## Nb6Hg2Ga2C3 [P-3m1]
r2SCAN+rVV10 results
calculated density: 9.49 g/cc
formation energy ΔE<sub>cp</sub> relative to the most competing phases: 18 meV/atom
E<sub>coh</sub>: 6.00 eV atom⁻¹
electronic DOS g(E<sub>F</sub>): 0.37 per eV per atom

## Ba<sub>4</sub>Nb<sub>6</sub>O<sub>13</sub> [I4/mmm]
DFT (r2SCAN) results
calculated density: 6.65 g/cc
formation energy ΔE<sub>cp</sub> relative to the most competing phases: 29 meV/atom
E<sub>coh</sub>: 6.52 eV atom⁻¹
electronic DOS g(E<sub>F</sub>): 0.14 per eV per atom

## Hf4In2C3 [C2/m], no spin
DFT (r2SCAN) results
calculated density: 11.33 g/cc
E<sub>coh</sub>: 6.73 eV atom⁻¹
electronic DOS g(E<sub>F</sub>): 0.206 per eV per atom

## KSc<sub>2</sub>Ta<sub>2</sub>N<sub>5</sub> [R-3m]
r2SCAN+rVV10 results
calculated density: 7.80 g/cc
formation energy ΔE<sub>cp</sub> relative to the most competing phases: 84 meV/atom
E<sub>coh</sub>: 6.58 eV atom⁻¹
electronic DOS g(E<sub>F</sub>): 0.30 per eV per atom